Simulation summary

When monoclinic FeTi6SbO16 (No. 12) is calculated with DFT-r2SCAN, the shear modulus is 115 GPa and the Young's modulus is 295 GPa.
We ran DFT-r2SCAN on cubic La4Rh3 (No. 220) and found that its density is 7.90 g/cm³, its cohesive energy is 5.31 eV/atom and its states at Fermi level is 0.731 per eV per atom.
We ran HSEsol on rhombohedral Li2YScC2 (No. 160) and found that its formation energy is -0.3 eV per atom.
We ran phonons at Γ and the response to a field (r2SCAN+rVV10) on rhombohedral Cs2NaPt3IrTe6 (No. 166) (temperature: 300, bands: hse06, carriers: holes, doping: 19) and found that its static permittivity, as AMSET was given it is 12.0 and its polar phonon's effective energy is 12 meV.
We ran PBEsol, with HSE06's band energies on orthorhombic Cu2Al2Te3Se (No. 42) (carriers: electrons) and found that its electron mobility from full matrix elements, along the best axis is 950 cm²/(V s), its weighted electron mobility, the mobility times the density-of-states mass to the power 3/2 is 120 cm²/(V s), its momentum relaxation time of electrons is 120 fs, its size of the Seebeck coefficient with 10¹⁸ electrons per cm³, by that model is 290 μV/K, its acoustic phonons' share of the electrons' resistance, to the nearest 5% is 15 % and its electrons' density-of-states mass on HSE06's bands is 0.28 mₑ.
When La2Ga3AlN6 (P1) is calculated with DFT-PBEsol, the theoretical least direct gap is 2.00 eV.
We ran DFT-HSE06 on cubic RaPo (No. 225) and found that its theoretical least direct gap is 2.14 eV.
When Sc2Ta2C3N (R-3m) is calculated with DFT-r2SCAN, the bulk modulus is 257 GPa.
We ran DFT-r2SCAN on cubic ordered Nb3In0.5Al0.5 (No. 200) and found that its net magnetic moment is 0.0 μB per atom.
When monoclinic Cs2MnWN4 (No. 8) is calculated with DFT-r2SCAN, the formation energy is -0.5 eV per atom.
We ran DFT-r2SCAN on orthorhombic Lu2TiO5 (No. 63) and found that its volume is 14 Å³ per atom.
When monoclinic Ga2GeSi2As2Se2 (No. 4) is calculated with r2SCANh, the formation energy is -0.3 eV per atom.
When orthorhombic LuBiCl6 (No. 38) is calculated with Meep, on r2SCAN with the gap of HSE06, the wire-grid extinction ratio at 193 nm is 26.9 dB and the wire-grid transmittance at 193 nm is 28 %.
We ran the Bethe-Salpeter equation for an X-ray absorption spectrum (on r2SCAN's bands) on monoclinic La3CuO6 (No. 10) (remark: at one of O's 2 sites) and found that its cross-section at the first peak of the O K edge by the Bethe-Salpeter equation is 1.61 Mb.
We ran DFT-r2SCAN on orthorhombic Pr2ZnSn4 (No. 62) and found that its width of the hyperbolic range of photon energy is 0.00 eV, its chroma C* is 2, its lightness L* is 80, its redness a* is 1, its yellowness b* is 1 and its least plasma energy over polarisations is 2.38 eV.
When the monoclinic Cs5ScWO4(BO3)2(100) surface (No. 4) is calculated with DFT-r2SCAN, the surface energy is 0.2 J/m².
When trigonal Y2NBrF (No. 164) is calculated with r2SCAN+D4, the least plasma energy over polarisations is 0.63 eV, the ratio of the second-greatest to the greatest of the three principal plasma energies is 1 and the share of sunlight that a flat surface absorbs is 62 %.
We ran r2SCAN+rVV10 on rhombohedral Li4YZnP3 (No. 160) and found that its density is 3.19 g/cm³ and its cohesive energy is 3.54 eV/atom.
We ran DFT-r2SCAN on rhombohedral Hf5S8 (No. 166) and found that its net magnetic moment is 0.0 μB per atom.
When Cs2W3Mo3Te3Se3 (P-6) (temperature: 300) is calculated with r2SCAN+rVV10, the lattice thermal conductivity along c at 300 K by the Boltzmann equation in r2SCAN is 5.06 W/(m K).
We ran DFT-r2SCAN on Pb2SnGeS4 (R3m) and found that its density is 6.15 g/cm³, its energy above competing phases is 104 meV/atom and its cohesive energy is 3.52 eV/atom.
When rhombohedral CsRb3(SeH)2I2 (No. 166) is calculated with r2SCAN+rVV10, the formation energy is -1.2 eV per atom.
We ran DFT-r2SCAN on filled skutterudite PrRu4P12 and found that its density is 5.77 g/cm³, its energy above competing phases is 12 meV/atom and its states at Fermi level is 0.25 per eV per atom.
When tetragonal Na2BeSi5 (No. 122) is calculated with DFT-HSE06, the theoretical least direct gap is 1.05 eV.
We ran the Bethe-Salpeter equation for an X-ray absorption spectrum (on r2SCAN's bands) on rhombohedral NaOCN (No. 160) and found that its cross-section at the first peak of the C K edge by the Bethe-Salpeter equation is 15.4 Mb.
We ran DFT-r2SCAN on monoclinic Zn4PdO5 (No. 10) and found that its volume is 12 Å³ per atom.
When CdZnI4 (I-4) is calculated with r2SCANh, the theoretical least direct gap is 3.78 eV, the density is 4.52 g/cm³ and the energy above competing phases is 2 meV/atom.
When tetragonal CaPbSe2 (No. 123) is calculated with phonons at Γ and the response to a field (r2SCAN+rVV10), the static permittivity, as AMSET was given it is 41.6 and the polar phonon's effective energy is 20 meV.
When trigonal Sb2TeSe2 (No. 164) (temperature: 600, bands: hse06, carriers: holes, doping: 19) is calculated with strained cells' levels (r2SCAN, without spin-orbit coupling), the holes' deformation potential is 5.4 eV.
When monoclinic Y2Mo3O12 (No. 15) (temperature: 300, mass of: Mo, mass: 183.8) is calculated with Boltzmann equation in r2SCAN, with Mo's mass set to 183.8, the mean lattice thermal conductivity at 300 K by the Boltzmann equation in r2SCAN, with one element's mass changed is 1.15 W/(m K), the lattice thermal conductivity in its best direction at 300 K by the Boltzmann equation in r2SCAN, with one element's mass changed is 1.22 W/(m K), the lattice thermal conductivity in its worst direction at 300 K by the Boltzmann equation in r2SCAN, with one element's mass changed is 1.05 W/(m K), the ratio of the best direction's lattice thermal conductivity to the worst's at 300 K by the Boltzmann equation in r2SCAN, with one element's mass changed is 1.17, the mean lattice thermal conductivity with one isotope of each element at 300 K by the Boltzmann equation in r2SCAN, with one element's mass changed is 1.16 W/(m K) and the mean width of the phonons, as a share of their frequency, at 300 K by the Boltzmann equation in r2SCAN, with one element's mass changed is 4.69 %.
When KBaSb (F-43m) is calculated with DFT-r2SCAN, the shear modulus is 10 GPa and the Young's modulus is 26 GPa.
We ran DFT-HSE06 on tetragonal Cs2PbSi (No. 112) and found that its formation energy is -0.2 eV per atom.